[r2SCAN + T-matrix and Boltzmann transport] bixbyite In2O3 (Ia-3), Pb on In's site, C2-symmetric In site, charge +1, no free-carrier scattering, 1e20 defects/cm³ (remark: this method missed its lab check on dopants that give free carriers; the defect's scattering is probably a little low): lattice thermal conductivity at 200 K = 20.3 W/(m K), lattice thermal conductivity at 400 K = 9.10 W/(m K), lattice thermal conductivity at 600 K = 6.11 W/(m K)
[HSE06 (partly with r2SCAN force constants) + T-matrix and Boltzmann transport] InP, Cl_P, neutral, off-site Cl, vacancy–interstitial-like, defect concentration 1×10²⁰ cm⁻³ (remark: the same calculation in r2SCAN missed its lab check; rough, as an atom is too loosely held to be harmonic): lattice thermal conductivity at 200 K = 18.0 W/(m K), lattice thermal conductivity at 400 K = 11.8 W/(m K), lattice thermal conductivity at 600 K = 8.96 W/(m K)